Q: What does DD-r²SCANH give for SrMg<sub>2</sub>H<sub>6</sub> (space group #123) (at 8 GPa)?
A: The calculated E<sub>g</sub> is 4.92 eV.